LuPaRh2 (space group P2_1/c) (temperature: 1200) was studied in PET-MAD, where its mean linear thermal expansion coefficient from 300 to 1200 K by molecular dynamics with a universal interatomic potential equals 11.6 ppm/°C and its max-to-min spread Δα of the unit-cell axial expansivities between 300 and 1200 K in MD simulations using a universal potential equals 16.1 ppm/°C.
Within PET-OMat, by classical dynamics, Np3Rh3Ga8 (space group Imm2) (temperature: 1200) is found to have a mean linear thermal expansion coefficient from 300 to 1200 K by molecular dynamics with a universal interatomic potential of 18.4 ppm/°C.
Within PET-MAD, NbMo3O11 (space group Cm) (temperature: 1200) is found to have a mean linear thermal expansion coefficient from 300 to 1200 K by molecular dynamics with a universal interatomic potential of 1.6 ppm/°C.
Ba3Be2Si2O9 (space group C2) (temperature: 1200) was studied in PET-MAD, where its mean linear thermal expansion coefficient from 300 to 1200 K by molecular dynamics with a universal interatomic potential equals 13.7 ppm/°C.